Crystal & Space group & Theory & Atomic volume [A^3/atom] \\
\hline
RbZn2(BO3)Cl2 & R32, no. 155 & DFT (r2SCAN) & 21.7 \\